Calculated properties

We ran r²SCAN+rVV10 on the reaction Al-O + HF → Al-F + H-O of one molecule with one Al-O bond in a-Al2SiO5 (one site selected for a low-lying transition state and product, d(Al–O) = 1.7 Å, ∠Al–O–Al = 126°, attacked Al with 4 O neighbors, leaving O with 2 Al) (remark: this method missed its lab check on reaction energies; a learned potential made the glass; other bonds change too; the search is unsure in glasses with a metal; the molecule falls apart with no barrier; the attacked bond doesn't fully break) and found that its ΔEr with respect to the isolated gas molecule and the empty glass host (exothermic if < 0) is -2.15 eV.
We ran rev-vdW-DF2 on the surface reaction AlF(ads) + H(ads) → Al(ads) + HF(ads) on Al/Ir-terminated IrAl(110) (remark: this method puts whole depositions too far uphill) and found that its reaction energy relative to isolated adsorbed species, without coadsorbate interactions is 2.59 eV.
We ran RPBE//rev-vdW-DF2 on the reaction Al(CH3)(Cp)* → Al(CH3)* + (Cp)* on Al-terminated Al3Ta(110) (remark: this method puts whole depositions too far uphill) and found that its reaction energy relative to isolated adsorbed species, without coadsorbate interactions is -0.06 eV.
We ran rev-vdW-DF2 on the reaction Pt(MeCp)(CH3)2* → Pt(CH3)2* + (MeCp)* on Si-terminated PtSi(011) (axes b < a < c) (remark: this method puts whole depositions too far uphill; a pose with a barely broken bond is lower) and found that its reaction energy relative to isolated adsorbed species, without coadsorbate interactions is -0.61 eV.
We ran optB88-vdW//r²SCAN+rVV10 on the reaction Ta(NtBu)(NMe2)3 → Ta(NMe2)3* + NtBu* (Ta(NtBu)(NMe2)3 = (tert-butylimido)tris(dimethylamido)tantalum) on bare (110) face of tungsten (1.13 nm² surface unit cell) (remark: not checked against measurements) and found that its reaction energy from the separated reactants to the adsorbed products, with the surface annealed is -4.88 eV.
We ran HSE06-D3(BJ)//r²SCAN+rVV10 on the reaction MoH(C5H5)2* + H2 → MoH2(C5H5)* + CpH on amorphous SiO2 with 4.1 OH per nm², carrying the product of O-H* + MoCp2H2 → O-MoH(C5H5)2* + H2 (1.45 nm² surface unit cell) (remark: not checked against measurements; one patch of a glass that a learned potential made; the precursor's own reaction is doubtful; the slab has a lower form) and found that its ΔE, separated reactants → separated products is 1.97 eV.
We ran optB88-vdW//r²SCAN+rVV10 on the reaction MoF5* + H2 → MoHF4* + HF on N-bound MoF5 fragment from the reaction of MoF6 with surface N-H (byproduct HF) on amorphous Si3N4 having 4.3 NH2 and 4.3 NH per nm² (1.16 nm² surface unit cell) (remark: not checked against measurements; its edge-sharing tetrahedra may be unusually reactive; one patch of a glass that a learned potential made; the precursor's own reaction is doubtful; the slab has a lower form) and found that its E(adsorbed products) − E(separated reactants) is 0.88 eV, its ΔE, separated reactants → separated products is 1.56 eV, its overall reaction energy, separated reactants to separated products (annealed surface) is 1.09 eV and its energy required to desorb the gaseous product is 0.68 eV.
We ran optB88-vdW//rev-vdW-DF2 on the surface reaction CHNH_ads → CNH_ads + H_ads on NiSi(111), Ni/Si termination (remark: not checked against measurements) and found that its reaction energy relative to isolated adsorbed species, without coadsorbate interactions is 0.40 eV.
When the reaction HfCl4 → HfCl3* + Cl* at a full inhibitor layer of thiophene (bound by thiophene → C4H4S*; 2.5 per nm²), less one molecule per cell, on bare Ru(0001) (1.57 nm² cell) is calculated with optB88-vdW//r²SCAN+rVV10 (remark: not checked against measurements), the E(adsorbed products) − E(separated reactants) is -1.98 eV.
We ran r²SCAN+rVV10//rev-vdW-DF2 on CH2CHCH2* → CH2CHCH* + H* on Mo(110) (remark: not checked against measurements) and found that its reaction energy relative to isolated adsorbed species, without coadsorbate interactions is -0.41 eV.
We ran optB88-vdW//rev-vdW-DF2 on the reaction Hf(N(CH3)2)(NH2)* → Hf(N(CH3)2)* + NH2* on Hf/N-terminated HfN(100) (remark: this method puts whole depositions too far uphill; the program warned about an electronic state) and found that its reaction energy relative to isolated adsorbed species, without coadsorbate interactions is 1.37 eV.
When the reaction Ir(EtCp)(cod)* → Ir(cod)* + (EtCp)* on Ir(211) (cod: 1,5-cyclooctadiene) is calculated with optB88-vdW//rev-vdW-DF2 (remark: this method puts whole depositions too far uphill), the reaction energy relative to isolated adsorbed species, without coadsorbate interactions is -1.76 eV.
When the reaction O-H* + HfCl4 → O-HfCl3* + HCl on a-Ta2O5 (4.7 OH/nm²) (1.27 nm² surface unit cell) is calculated with HSE06-D3(BJ)//r²SCAN+rVV10 (remark: not checked against measurements; one patch of a glass that a learned potential made; the slab has a lower form), the E(adsorbed products) − E(separated reactants) is -2.03 eV.
When the reaction ZrI4* + H* → ZrI3* + HI* on Si-terminated ZrSi2(021) (axes c < a < b) is calculated with RPBE//rev-vdW-DF2 (remark: this method puts whole depositions too far uphill), the reaction energy relative to isolated adsorbed species, without coadsorbate interactions is 1.21 eV.
When the reaction NO* → N* + O* on Si-terminated C54-TiSi2(111) is calculated with r²SCAN+rVV10//rev-vdW-DF2 (remark: not checked against measurements), the reaction energy relative to isolated adsorbed species, without coadsorbate interactions is -3.26 eV.
When the splitting of surface-bound MoOCl4 into surface-bound MoOCl3 and one chlorine adatom on the molybdenum/silicon-terminated (110) face of tetragonal MoSi2 is calculated with r²SCAN+rVV10//rev-vdW-DF2 (remark: this method puts whole depositions too far uphill), the reaction energy relative to isolated adsorbed species, without coadsorbate interactions is -0.78 eV.